Computed values

## FeNi2Ge (P4/mmm), +2% biaxial strain in the (001) plane, other dimensions held
DFT (LDA) results
remark: not the ground state
density of states within about 0.2 eV of the Fermi level: 0.878 states/eV per atom
mean Fermi velocity: 1.920 10⁵ m/s
spin polarisation near the Fermi level: -64.42 %
largest spin moment on one atom: 2.159 μB

## ordered Zr₀.₅Ti₀.₅O₂ (Cmmm, no. 65), strained +3% in shear between [100] and [010]
DFT-PBEsol results
lowest optical phonon at the zone centre (negative if imaginary): -166.1 cm⁻¹

## iron pyrite (FeS₂)
DFT-PBE results
bulk modulus: 157 GPa
expt.: bulk modulus 143 GPa (pyrite, 298 K, DAC XRD compression)

## Ba₂ZrSnO₆ (P4/mmm, no. 123), (001) plane strained biaxially by +1%
PET-OMat-S+D3(BJ) (machine-learned potential) results
lowest optical phonon at the zone centre (negative if imaginary): 84.00 cm⁻¹